Simulation summary

We ran PET-OMAD-S (machine-learned potential) on Hg3SbI3 (Pm) and found that its incompressibility is 14 GPa.
When V2Co (I4/mcm) is calculated with PBEsol, the incompressibility is 225 GPa.
When FrScSe2 (R-3m) is calculated with PET-MAD-S 1.6+D3(BJ) (machine-learned potential), the incompressibility is 41 GPa.
We ran PBEsol on ordered WSi0.75Ge0.25 (C2/m) (remark: doubtful: it relaxed to a cell whose proportions differ from the given one's by over 8%) and found that its incompressibility is 221 GPa.
We ran PET-MAD-S 1.6 (machine-learned potential) on KNa4Br5 (R-3m) and found that its incompressibility is 21 GPa.
When MgCu2SiS2Se2 (C2) is calculated with PET-OMAD-S (machine-learned potential), the incompressibility is 73 GPa.
We ran r2SCAN on TiVNi2Si4 (P4/mmm) and found that its incompressibility is 177 GPa.
We ran PBEsol on LaPtSi2 (R-3m) and found that its incompressibility is 123 GPa.